GGA-PBE run on AuSc2Ge (No. 225) finished: net magnetic moment μ = 0.12 μB/atom
r²SCAN run on RbHgF3 (P63/mmc) finished: net magnetic moment μ = 0.00 μB/atom
r2SCAN+rVV10 run on Cr2Rb2O7 (No. 15) finished: net magnetic moment μ = 0.00 μB/atom
r²SCAN run on OsAsTe (No. 14) finished: net magnetic moment μ = 0.00 μB/atom
r²SCAN run on KCs2SbF6 (No. 160) finished: net magnetic moment μ = 0.00 μB/atom
r²SCAN run on TlC4N3 (No. 2) finished: net magnetic moment μ = 0.00 μB/atom
r2SCAN+rVV10 run on CsAgF6 (R-3m) finished: net magnetic moment μ = 0.00 μB/atom
r2SCAN+rVV10 run on Li2MgSnTe4 (I-42m) finished: net magnetic moment μ = 0.00 μB/atom